Simulation summary

Within r²SCAN on r²SCAN+rVV10 geometries, one Ne atom in amorphous SiO2 of ordinary density, built by bond switching (at one cell's bottleneck, in a ring of 7 Si and 7 O atoms, centred 2.39 Å from the nearest atom of the undisturbed glass, closest contact Ne to O 2.49 Å) (remark: the same calculation in r2SCAN+rVV10 missed its lab check on average over such films; the glass is a bond-switching model; the top is approximate, as no saddle converged) is found to have a permeation barrier (highest point on the lowest-barrier path through the glass, relative to the free gas) of 0.21 eV and a migration energy E_m (deepest site to the peak of the lowest-barrier path across the glass) of 0.27 eV.